Q: What does ωB97M-V//ωB97X-D3(BJ) give for gaseous W(CO)2(NO) (name: dicarbonyl(nitrosyl)tungsten)?
A: The W 5d component of the MO emptied upon vertical ionization is 35 %, the O 2p component of the MO emptied upon vertical ionization is 19 %, the C 2p component of the MO emptied upon vertical ionization is 15 %, the N 2p component of the MO emptied upon vertical ionization is 14 %, the residual weight of the vertically ionized orbital after projecting out the occupied free-atom shells is 8 % and the √⟨r²⟩ of the orbital emptied upon vertical ionization is 2.1 angstrom.